DFT results

hybrid DFT (HSE06) run on Ga_Si near the a-SiO₂/a-InGaZnO₄ interface, at a depth of 1.0 Å in amorphous SiO₂ from interface 2, 4-fold coordinated by O (remark: one site in one model; a metastable level; this method missed its lab check) finished: (0/-1) charge transition level above the VBM of amorphous InGaZnO₄ = 0.64 eV, E_c − E(0/-1), amorphous InGaZnO₄ = 1.98 eV, (0/-1) charge transition level above the VBM of amorphous SiO₂ = 1.73 eV, E_c − E(0/-1), amorphous SiO₂ = 5.74 eV